r²SCAN+rVV10 run on Ta(NMe2)5 adsorbed on θ-TaN(0001), with a full layer of NH in the places of the next N, not dissociated, surface concentration 1.12E14 cm-2 (remark: an idealized termination) finished: surface distortion energy = 0.01 eV, adsorbate contribution to the deformation energy = 0.04 eV, interaction energy of the deformed adsorbate and surface = -0.94 eV, nonlocal correlation contribution to the adsorption energy (dispersion) = -0.87 eV